compound	symmetry	functional	result
Ti2InAl	P4/mmm	MACE-MPA-0 (machine-learned potential)	atomic volume 17.5 Å3/atom
CsRb3S2	P-4m2	PBEsol	lowest optical phonon frequency at Γ (imaginary shown as negative) 43.85 cm-1